r²SCAN gives tetragonal Ba2Ir3PdSb4 [P-4m2] an average volume per atom of 23 A^3/atom.